{"formula": "Ba3SiO5 (tribarium silicate)", "sg": "I4/mcm, tetragonal", "case": "C_{O} center, site 16l at 0.13 0.63 0.34", "xc": "r2SCAN with HSE06 band edges", "(1+/0) CTL above the VBM [eV]": 1.48}
{"formula": "Sr2ZnWO6 (strontium zinc tungstate)", "sg": "P21/c, monoclinic", "case": "W_{Zn} center", "xc": "r2SCAN with HSE06 band edges", "remark": "further charges may be stable; The perfect crystal gains by a distortion that a defect or a carrier set off in another calculation, so it is probably unstable at 0 K, and these numbers are for the undistorted form", "(1+/0) CTL above the VBM [eV]": 4.08, "donor ionization energy (1+/0) [eV]": 0.51, "acceptor ionization energy (0/1-) [eV]": 4.14, "(0/1-) CTL below the CBM [eV]": 0.44, "(1-/2-) CTL above the VBM [eV]": 4.20, "(1-/2-) CTL below the CBM [eV]": 0.39}
{"formula": "α-titanium nitride bromide", "case": "Br_{N} center", "xc": "r2SCAN+rVV10 with HSE06 band edges", "remark": "further charges may be stable", "(1+/0) CTL above the VBM [eV]": 1.59}
{"formula": "aktashite (Cu6Hg3As4S12)", "case": "Se_{As} center, site 9b at 0.17 0.12 0.99", "xc": "HSE06 hybrid DFT", "(1+/0) CTL above the VBM [eV]": 0.41, "donor ionization energy (1+/0) [eV]": 0.84, "acceptor ionization energy (0/1-) [eV]": 0.59, "(0/1-) CTL below the CBM [eV]": 0.66, "(1-/3-) CTL above the VBM [eV]": 1.16, "(1-/3-) CTL below the CBM [eV]": 0.09}
{"formula": "Sr7GeN6", "sg": "Pbcn, orthorhombic", "case": "N_{i} center", "xc": "r2SCAN with HSE06 band edges", "remark": "further charges may be stable", "(3+/1+) CTL above the VBM [eV]": 0.12}
{"formula": "GeAsSe", "sg": "C2/m, monoclinic", "case": "Cl_{Se} center", "xc": "DD-RSH-CAM", "remark": "further charges may be stable", "(1+/1-) CTL above the VBM [eV]": 0.76, "(1+/1-) CTL below the CBM [eV]": 0.39}
{"formula": "Ca2ZnO3", "sg": "Cmc21", "case": "Fe on Zn's site", "xc": "r2SCAN with HSE06 band edges", "remark": "further charges may be stable", "(2+/1+) CTL above the VBM [eV]": 0.71}
{"formula": "Nb2MoO8", "sg": "P1, triclinic", "case": "Mo_{i} center", "xc": "r2SCAN with HSE06 band edges", "(5+/4+) CTL above the VBM [eV]": 2.03, "(5+/4+) CTL below the CBM [eV]": 1.27}